DFT-r2SCAN run on half-Heusler ScAuSn (F-43m, #216) finished: magnetization M = 0.00 μB/atom
DFT-HSE06 run on BaLaScZrO₆ (R3, #146) finished: magnetization M = 0.00 μB/atom
DFT-r2SCAN run on Pb₂HfO₆ (Pbcn, #60) finished: magnetization M = 0.00 μB/atom
DFT-r2SCAN run on CaYGa₄ (P6/mmm, #191) finished: magnetization M = 0.00 μB/atom
r²SCAN+rVV10 run on Pr3NiTe (P21/m) (remark: 4f moments left out) finished: magnetization M = 0.00 μB/atom
r²SCAN+rVV10 run on AgSbTe2 (P4/mmm) finished: magnetization M = 0.00 μB/atom
r²SCAN+rVV10 run on RbThIr3Ge3 (P4/nmm) finished: magnetization M = 0.00 μB/atom
DFT-PBEsol run on Zr₃GaC₂Sb (R3m, #160) finished: magnetization M = 0.00 μB/atom
DFT-r2SCAN run on Cs₁₆W₇O₂₉ (Pm, #6) finished: magnetization M = 0.00 μB/atom
DFT-r2SCAN run on Ti₅TaO₃ (P31m, #157) finished: magnetization M = 0.00 μB/atom
r²SCAN+rVV10 run on Mg₂CdZn₂Se₅ (Imm2, #44) finished: magnetization M = 0.00 μB/atom
DFT-r2SCAN run on TiO (Pm-3m, #221) finished: magnetization M = 0.20 μB/atom
DFT-r2SCAN run on Ta₅Nb₂Te (P2₁/c, #14) finished: magnetization M = 0.00 μB/atom
DFT-r2SCAN run on CsMg₂(BF₄)₅ (R3m, #160) finished: magnetization M = 0.00 μB/atom
DFT-r2SCAN run on MnCo₁₀Ga₉ (I4/m, #87) (remark: the magnetic order is undecided) finished: magnetization M = 0.33 μB/atom
DFT-r2SCAN run on Nb₂W₃Ir (P4/mmm, #123) finished: magnetization M = 0.00 μB/atom